Cd3S2Te (I-4m2, no. 119)
functional: PBE
highest Γ-point phonon frequency of the simulation cell: 258.2 1/cm